m-ZrO₂, S(O) defect, charge +3, spin 1/2, on the O site with 3 Zr at a mean 2.09 Å, about C1 symmetry, nucleus: Zr with 6 O at 2.03 to 2.30 Å and 1 S at 2.98 Å, 2.98 Å from the atom with the most spin / r²SCAN on HSE06 geometries (remark: this charge is never the stable one; the isotropic part is numerically unsure by about 3 MHz; the isotropic part lacks core polarization; in a test radical the isotropic part was over 25% off the all-electron value) / ⁹¹Zr isotropic hyperfine coupling constant -1.48 MHz